First-principles data

| Compound | Case | Functional | Remark | Result |
|---|---|---|---|---|
| TiI4 adsorbed on the bare (111) facet of Cu | molecular adsorbate, areal density 1.14 nm⁻² | r²SCAN+rVV10 | - | net Bader charge of the adsorbate -0.38 e; ΔΦ -0.35 eV; absolute value of the Hirshfeld magnetic moment on the adsorbate 1.36 μ_B |
| PH3 on amorphous Al2O3 with 7.2 OH/nm² | molecular adsorbate, areal density 0.90 nm⁻² | r²SCAN+rVV10 | one small patch, and a learned potential made the glass; the surface is metastable, as it has a lower form | net Bader charge of the adsorbate 0.04 e; ΔE_vac on adsorption -0.50 eV |
| ZrCl4 on m-HfO2(-111) bearing 2.3 singly coordinated OH, 2.3 bridging OH and 2.3 molecular H2O per nm² | molecular adsorbate, areal density 0.76 nm⁻² | r²SCAN+rVV10 | a bond of the surface opens | net Bader charge of the adsorbate -0.16 e; ΔE_vac on adsorption 0.96 eV |
| Cl* on clean GaAs(110) | adsorbate loading of 0.74 per nm² | r²SCAN+rVV10 | - | net Bader charge of the adsorbate -0.62 e; ΔE_vac on adsorption 0.32 eV; absolute value of the Hirshfeld magnetic moment on the adsorbate 0.00 μ_B |
| CHC(O)O adsorbed on Ru(10-15) | - | rev-vdW-DF2 | - | net Bader charge of the adsorbate -1.20 e; work function shift on adsorption at 1 adsorbate per 1.35 nm² 0.11 eV; ω_max of the adsorbate (harmonic) 2817 cm-1 |
| TiHI3 adspecies on the Al termination of Al3Ti(110) | - | rev-vdW-DF2 | - | net Bader charge of the adsorbate -1.37 e; work function shift on adsorption at 1 adsorbate per 1.4 nm² 0.23 eV; ω_max of the adsorbate (harmonic) 1335 cm-1 |
| CH2C(O)CHC adsorbed on Mo(110) | - | rev-vdW-DF2 | - | net Bader charge of the adsorbate -1.86 e; work function shift on adsorption at 1 adsorbate per 1.12 nm² -0.32 eV; ω_max of the adsorbate (harmonic) 3067 cm-1 |
| adsorbed H2S on fluorinated bixbyite-phase Y2O3(111) with a bridging F density of 3.1 nm⁻² | molecular adsorbate, areal density 0.52 nm⁻² | r²SCAN+rVV10 | at best metastable, as a reacted form is lower in r2SCAN+rVV10 | net Bader charge of the adsorbate 0.00 e; ΔE_vac on adsorption 0.07 eV |
| W(110) with adsorbed CH3CH(CH3)O | - | rev-vdW-DF2 | - | net Bader charge of the adsorbate -0.64 e; work function shift on adsorption at 1 adsorbate per 1.14 nm² -0.76 eV; ω_max of the adsorbate (harmonic) 3016 cm-1 |
| cyclo[CCHCHCHCH] adsorbed on Ir(211) | - | rev-vdW-DF2 | - | net Bader charge of the adsorbate -0.30 e; work function shift on adsorption at 1 adsorbate per 1.09 nm² -0.70 eV; ω_max of the adsorbate (harmonic) 3068 cm-1 |
| Al(Me-amd) adsorbed on Ni(111) | Me-amd: N,N'-dimethylacetamidinate | rev-vdW-DF2 | - | net Bader charge of the adsorbate 1.16 e; work function shift on adsorption at 1 adsorbate per 0.85 nm² -1.92 eV; ω_max of the adsorbate (harmonic) 3053 cm-1 |
| ZnEt2 adsorbed on α-cristobalite SiO2(101) with 2.4 OSiMe3 and 2.4 OH per nm² | molecular adsorbate, areal density 0.61 nm⁻² | r²SCAN+rVV10 | distant slab atoms move, so it may depend on the cell's size; one of several forms of this termination | net Bader charge of the adsorbate 0.02 e; ΔE_vac on adsorption 0.15 eV |